Calculated properties

compound, case, functional, remark, (+3/+2) charge transition level above the VBM of monoclinic HfO2 [eV], (+2/+1) charge transition level above the VBM of monoclinic HfO2 [eV]
O vacancy with 2 N in place of 2 O beside it near the interface of monoclinic HfO2(001) on amorphous SiO2, 0.2 Å into the monoclinic HfO2 from interface 1, HISS, one site in one model; a metastable level in HSE06; involves a charge at which two N have bonded as N2 or its anion; the defect moves or rebonds away from this site; includes a wider rearrangement of the stack; the same calculation in HSE06 missed its lab check, 2.59, 3.47